Computed values

[r2SCAN+rVV10] a free-standing (100) film of 4 cation layers cut from polar orthorhombic (Pca21) HfO2, polar axis c, with 2 × (O replaced by 2 F) on each face per 25 Å² cell (remark: not checked against measurements): film-center polar displacement along the bulk polar direction divided by the bulk polar displacement = 100 %, in-plane polar displacement of cations relative to anions at the film centre (magnitude) = 0.288 Å, magnitude of the out-of-plane cation–anion polar displacement at the film center = 0.000 Å
[PBEsol ΔSCF on r2SCAN+rVV10 geometries] low-cristobalite SiO2 (101) facet terminated by single silanols at 4.9/nm², Si atom (in C2H6O2Si; bonded to 2 O, and to O of the surface) of the adsorbed product of the step O-Si(nPr)(OMe)2* + H → O-Si(OMe)2* + C3H8 (earlier: Si(nPr)(OMe)3 binds at O-H and loses OMe as MeOH), coverage 0.61 per nm² (remark: its lab check passed, but had no case like this; the product may have lower forms): silicon 2p3/2 ionisation energy referred to the adsorbate-free surface's vacuum level after calibration against a single measured line = 108.17 eV, Si 2p3/2 binding energy shift relative to the substrate peak = -0.23 eV
[optB88-vdW//rev-vdW-DF2] the reaction RuCp2* → Ru(cyclo[CCHCHCHCH])(Cp)* + H* on Ru(10-11) (remark: this method puts whole depositions too far uphill): reaction energy with each species adsorbed separately = -2.92 eV
[PBEsol + transition-state theory with r2SCAN vibrations] Cu(110) surface vacancy (fcc), ideal cut (remark: the same calculation in r2SCAN missed its lab check on pure metals' adatoms): log10 of the in-plane defect diffusivity perpendicular to [-110] in cm²/s at 300 °C = -9.5, log10 of the surface mass-transport diffusion coefficient δD across [-110] in cm³/s at 100 °C = -26.4, log10 of the surface mass-transport diffusion coefficient δD across [-110] in cm³/s at 300 °C = -20.2, log10 of the surface mass-transport diffusion coefficient δD across [-110] in cm³/s at 400 °C = -18.5
[CCSD(T)//ωB97X-D3(BJ)] gas-phase EI fragmentation CrOF3 + e⁻ → [CrF3]⁺ + O + 2e⁻ (remark: not checked against measurements; some of this molecule's thresholds have a large triples correction): thermodynamic threshold energy at 0 K = 15.60 eV
[ωB97X-D3(BJ)] gaseous GeCpMe3⁺, doublet, cation of: (cyclopentadienyl)trimethylgermane: shortest centre–ligand Ge–C bond distance = 1.933 Å, max. central atom-ligand distance d(Ge-C) = 3.648 Å, smallest ∠(C–Ge–C) = 114 degrees, θ_max(C–Ge–C) = 115 degrees, smallest C–Ge–Cp bond angle = 82 degrees, maximum C–Ge–Cp_cent angle = 114 degrees
[PBEsol on rescaled r2SCAN geometries] MoSi2 [I4/mmm], substrate-free layer, 0.68 nm thick, parallel to the (110) plane, 3 atomic layers, with 5.6 F atoms/nm² adsorbed in an ordered layer on the top face, 300 K, current along [1-10] (remark: not checked against measurements): ballistic conductance normalised to width = 4.41 G₀/nm, conductance per unit cross-section in the ballistic limit = 0.504 ×10¹⁵ S/m², ballistic conductance per unit area normalised by its bulk value = 4.15, conductivity normalised by its bulk value at the same constant τ = 2.75, fraction of the adsorbate-free film's ballistic conductance along the same lattice direction = 0.775
[CCSD(T)//ωB97X-D3(BJ)] gas-phase dissociative ionization e⁻ + SH(NMe2) → S(NMe2) + H⁺ + 2 e⁻ (remark: not checked against measurements): thermodynamic threshold energy at 0 K = 16.55 eV
[DFT (r2SCAN)] Pca2₁ Hf0.5Zr0.5O2 with 6.25% La on cation sites and 3.12% F on anion sites, stress-free, one quasi-random Hf15Zr15La2O62F2 cell, uniform polarization reversal with oxygen crossing the cation planes, through Pbcm (remark: the same calculation in r2SCAN+rVV10 missed its lab check; real films switch at far lower fields): intrinsic Ec from the steepest slope of the path (forward) = 16.4 MV/cm, homogeneous-switching coercive field from the path's steepest slope, backward = 15.7 MV/cm
[binary-encounter-Bethe (BEB) theory on Hartree-Fock orbitals with an ωB97M-V threshold] gaseous Au(PMe3), name: (trimethylphosphine)gold (remark: not checked against measurements; Hartree-Fock's electronic state may differ from DFT's): k_ion (Maxwellian electrons, kBT = 2 eV) = 2.2e-15 m³/s, k_ion (Maxwellian electrons, kBT = 3 eV) = 8.8e-15 m³/s, k_ion (Maxwellian electrons, kBT = 5 eV) = 3.6e-14 m³/s, k_ion (Maxwellian electrons, kBT = 10 eV) = 1.5e-13 m³/s
[PBE0-D3(BJ)/SMD//B3LYP-D4 with 12 explicit outer waters] reaction [AsO2(HO2)(OH)]⁻ + H2O2 ⇌ [AsO2(HO2)2]⁻ + H2O in aqueous solution, ligand, in any protonation state: peroxide (remark: not checked against measurements, and ωB97M-V/SMD's mean absolute error on binding constants is 1.8 log units): logarithm of the equilibrium constant (log_10 K) at 25 °C = -2.4
[ωB97M-V//ωB97X-D3(BJ)] I⁻ + WO2 dissociation channel of isolated WO2I⁻ (remark: not checked against measurements; spin-contaminated): reaction energy for dissociation at 0 K = 3.07 eV
[ωB97M-V/C-PCM//B3LYP-D4 with no outer waters] aqueous equilibrium [WO2(O2)(OH)]⁻ + H2O2 ⇌ [WO(O2)2(OH)(H2O)]⁻, ligand, in any protonation state: peroxide (remark: not checked against measurements, and ωB97M-V/SMD's mean absolute error on binding constants is 8.1 log units): logarithm of the equilibrium constant (log_10 K) at 25 °C = 6.7
[HSE06 (partly with r2SCAN force constants) + T-matrix and Boltzmann transport] zincblende InAs [F-43m], Se(As), charge +1, no free-carrier scattering (remark: the same calculation in r2SCAN missed its lab check on dopants that give free carriers; the defect's scattering is probably a little low): 300 K lattice thermal conductivity at a defect density of 1E17 cm-3 = 27.3 W/(m K), κL at 300 K with 1 × 10¹⁸ defects/cm³ = 27.2 W/(m K), phononic thermal conductivity at 300 K with 1 × 10¹⁹ defects per cubic centimetre = 26.8 W/(m K), lattice thermal conductivity κL (300 K, 1e20 defects/cm³) = 23.5 W/(m K), lattice thermal conductivity at 300 K for a defect concentration of 1 × 10²¹ cm⁻³ = 14.6 W/(m K)
[TASK] substitutional silicon on the carbon site in the vicinity of the polar-face 4H-SiC/SiO2 interface, 5.8 Å into the 4H-SiC from interface 2, the C face, (000-1), of 4H-SiC against SiO2, at a site bonded to 4 Si (remark: one site in one model; the same calculation in HSE06 missed its lab check): effective correlation energy U (negative for negative-U behavior), charge state +1 = 0.50 eV
[DFT (LDA)] magnesium-doped ZrO2 in the polar Pca2_1 phase, Mg on 3.12% of cation sites with compensating V_O on 1.56% of O sites, stress-free, one quasi-random Zr31MgO63 cell, uniform polarization reversal with the polar and spacer layers swapping roles (remark: the same calculation in r2SCAN+rVV10 missed its lab check; real films switch at far lower fields): intrinsic Ec from the steepest slope of the path (forward) = 9.2 MV/cm, homogeneous-switching coercive field from the path's steepest slope, backward = 7.1 MV/cm